DFT results

formation of NH2NH* and H* from N2H4* on the Rh(111) slab with EtCp preadsorbed at a surface density of 1.9 nm⁻², supercell area of 1.57 nm² / optB88-vdW//rev-vdW-DF2 (remark: the same calculation in rev-vdW-DF2 missed its lab check on clean surfaces' barriers) / barrier height from the adsorbed reactant to the transition state 0.88 eV / reverse Ea relative to isolated adsorbed products 1.06 eV
HCOOH* → HCOO* + H* on Ru(0001) with 1.3 1,5-cyclooctadiene molecules per nm² preadsorbed, 1.59 nm² cell, cod: 1,5-cyclooctadiene / RPBE//rev-vdW-DF2 / barrier height from the adsorbed reactant to the transition state 0.24 eV / reverse Ea relative to isolated adsorbed products 1.24 eV
the reaction CH3C(O)2CHC(C)O* → CH3C(O)O* + CHC(C)O* on Ir(100) / optB88-vdW//rev-vdW-DF2 (remark: the same calculation in rev-vdW-DF2 missed its lab check) / barrier height from the adsorbed reactant to the transition state 0.81 eV
decomposition of surface-bound BH2Cl to surface-bound BHCl and hydrogen adatom on Mo(111) / optB88-vdW//rev-vdW-DF2 (remark: the same calculation in rev-vdW-DF2 missed its lab check; the barrier may be far too high, as the path may not begin at the reactant's lowest pose; a reactant or product has no intact minimum) / barrier height from the adsorbed reactant to the transition state 0.56 eV